DFT results

Formula & Symmetry & Case & Method & Remark & Defect formation energy [eV] \\
\hline
Fe-Pt-Pd-Ni compound Fe$_5$PtPdNi & Pmm2, orthorhombic & $\mathrm{v_{Pd}}$ (q = 0), 32-atom cell, from the pure elements & DFT-PBEsol & - & 2.53 \\
In$_2$Ag$_2$SO$_3$ & Pm, monoclinic & $\mathrm{v_{Ag}}$ (q = 0) (next to 2 O), 32-atom cell, from the pure elements & SevenNet-l3i5 (machine-learned potential) & - & 0.28 \\
Zr-Co-Ga compound Zr$_4$CoGa & P4/mcc, tetragonal & $\mathrm{Ga_{Co}}$ (q = 0), 24-atom cell, from the pure elements & r2SCAN+rVV10 & - & -0.89 \\
K$_2$SCl$_6$ & Fm-3m, cubic & $\mathrm{v_{Cl}}$ (q = 0), 36-atom cell, from the pure elements & DFT-r2SCAN & - & 1.10 \\
SnGe$_8$Si$_3$ & Pm, monoclinic & $\mathrm{v_{Si}}$ (q = 0) (site 3 of 3), 24-atom cell, from the pure elements & DFT (LDA) & doubtful: it includes the strain energy of another functional's geometry & 2.22 \\
Nb-Mo-Al compound Nb$_3$Mo$_9$Al$_4$ & P-4m2, tetragonal & $\mathrm{Mo_{Al}}$ (q = 0) (next to 10 Mo and 2 Nb), 32-atom cell, from the pure elements & DFT-HSE06 & doubtful: it includes the strain energy of another functional's geometry & 1.55 \\
lead tin sulfide Pb$_3$Sn$_2$S$_5$ & Immm, orthorhombic & $\mathrm{H_{i}}$ (q = 0), 30-atom cell, from the pure elements & DFT-HSE06 & doubtful: it includes the strain energy of another functional's geometry & 1.37 \\
Au-Cu-Sn compound AuCu$_5$Sn$_4$ & P1, triclinic & $\mathrm{v_{Sn}}$ (q = 0) (site 2 of 4), 30-atom cell, from the pure elements & r2SCAN+SOC & doubtful: it includes the strain energy of another functional's geometry & -0.29 \\
Rh$_2$MnTeO$_8$ & P2/m, monoclinic & $\mathrm{v_{Rh}}$ (q = 0), 24-atom cell, from the pure elements & DFT-PBEsol & doubtful: the run may have ended in a false, metastable or unconverged electronic or spin state & 2.99 \\
palladium nickel boride PdNi$_3$B$_2$ & Fmm2, orthorhombic & $\mathrm{v_{Pd}}$ (q = 0), 36-atom cell, from the pure elements & r2SCAN+rVV10 & - & 1.07 \\
Ga$_3$InP$_2$As$_2$ & Pmm2, orthorhombic & $\mathrm{H_{i}}$ (q = 0), 32-atom cell, from the pure elements & PET-OMat-S (machine-learned potential) & - & 1.03 \\
sodium silver chloride NaAgCl$_6$ & P-1, triclinic & $\mathrm{Li_{i}}$ (q = 0), 32-atom cell, from the pure elements & DFT-PBEsol & doubtful: it includes the strain energy of another functional's geometry & -3.14 \\
Ti-Ru-Al compound TiRu$_4$Al$_3$ & I4/mmm, tetragonal & $\mathrm{v_{Al}}$ (q = 0) (site 1 of 2), 32-atom cell, from the pure elements & mBEEF & doubtful: it includes the strain energy of another functional's geometry & 5.66 \\
titanium tin platinum sulfide TiSnPt$_2$S$_8$ & P2/m, monoclinic & $\mathrm{Sn_{S}}$ (q = 0) (site 4 of 4), 24-atom cell, from the pure elements & PET-OMat-S (machine-learned potential) & doubtful: it includes the strain energy of another functional's geometry & 0.78 \\
GaB4P5 & Imm2 & neutral F interstitial, 30-atom cell, from the pure elements & DFT (LDA) & doubtful: it includes the strain energy of another functional's geometry & -0.08 \\
Mg-Ag-Zn compound Mg$_3$AgZn$_8$ & P3m1, trigonal & $\mathrm{v_{Zn}}$ (q = 0) (site 2 of 4), 36-atom cell, from the pure elements & LAK & doubtful: it includes the strain energy of another functional's geometry & 0.35 \\
rubidium chromium chloride RbCrCl$_3$ & P-1, triclinic & $\mathrm{Cl_{i}}$ (q = 0), 30-atom cell, from the pure elements & r2SCAN+rVV10 & not the ground state; doubtful: it includes the strain energy of another functional's geometry & -1.41 \\
V-Ir-Pt compound V$_2$Ir$_3$Pt$_3$ & P-6m2, hexagonal & $\mathrm{Pt_{V}}$ (q = 0) (site 2 of 2), 24-atom cell, from the pure elements & PET-OMAD-S (machine-learned potential) & - & 2.27 \\
Y2MnNiO6 & C2/m & neutral Y vacancy, 40-atom cell, from the pure elements & DFT-r2SCAN & - & 11.19 \\
Sr-Ir-Pt-Ga compound Sr$_2$Ir$_3$PtGa$_4$ & P-4m2, tetragonal & $\mathrm{Pt_{Ga}}$ (q = 0) (site 1 of 3), 30-atom cell, from the pure elements & DFT-r2SCAN & - & 1.07 \\
Al$_2$Ga$_2$NP$_3$ & P3m1, trigonal & $\mathrm{N_{Al}}$ (q = 0) (next to 4 P), 32-atom cell, from the pure elements & DFT-HSE06 & doubtful: it includes the strain energy of another functional's geometry & 4.82 \\
Ba-Mg-Au compound BaMgAu & P31m, trigonal & $\mathrm{Mg_{i}}$ (q = 0), 27-atom cell, from the pure elements & MS1 & doubtful: it includes the strain energy of another functional's geometry & 1.26 \\
AgAsO3 & R-3 & neutral Ag-on-As antisite, 30-atom cell, from the pure elements & MACE-MPA-0 (machine-learned potential) & - & 5.41 \\
magnesium cadmium selenide MgCdSe$_2$ & Pmc2$_1$, orthorhombic & $\mathrm{v_{Se}}$ (q = 0) (site 2 of 2), 32-atom cell, from the pure elements & BLYP+D3 & doubtful: it includes the strain energy of another functional's geometry & 3.19 \\
scandium vanadium chromium oxide ScVCr$_2$O$_6$ & R3, rhombohedral & $\mathrm{Cr_{Sc}}$ (q = 0), 40-atom cell, from the pure elements & DFT-r2SCAN & - & 3.23 \\
In7AlP4As4 & Pm & neutral Al-on-P antisite (site 3 of 4), 32-atom cell, from the pure elements & MACE-MPA-0 (machine-learned potential) & - & 1.62 \\
Nb-W-Al compound NbWAl$_6$ & C2/m, monoclinic & $\mathrm{v_{Al}}$ (q = 0) (next to 8 Al, 3 Nb and 1 W), 24-atom cell, from the pure elements & DFT-PBEsol & - & 1.59 \\
niobium tungsten molybdenum carbide NbWMo$_2$C$_2$ & P2$_1$, monoclinic & $\mathrm{H_{i}}$ (q = 0), 24-atom cell, from the pure elements & SOGGA & doubtful: it includes the strain energy of another functional's geometry & -0.20 \\
WTa$_5$CN$_5$ & Pm, monoclinic & $\mathrm{v_{Ta}}$ (q = 0) (site 5 of 5), 24-atom cell, from the pure elements & r2SCAN+SOC & doubtful: it includes the strain energy of another functional's geometry & 3.83 \\
TaNbAs2 & Imm2 & neutral Nb vacancy, under -2.4% of biaxial strain in the (001) plane ({001} on the underlying tetragonal axes), 36-atom cell, from the pure elements & DFT-PBEsol & - & 3.44 \\
Sr4CaTe5 & I4/mmm & neutral Te vacancy (next to 6 Sr), 30-atom cell, from the pure elements & DFT-PBEsol & - & 4.06 \\
Hf-V-Al compound HfVAl$_2$ & P4/mmm, tetragonal & $\mathrm{C_{i}}$ (q = 0), 32-atom cell, from the pure elements & DFT-r2SCAN & - & -0.14 \\